A neutral vacant Ir site (Vac_Ir) in Ba₂IrO₆ (space group P6₃mc, #186) (supercell size: 54 atoms, reference: pure elements) was studied in BLYP (remark: doubtful: it includes the strain energy of another functional's geometry), where its formation energy equals 10.12 eV.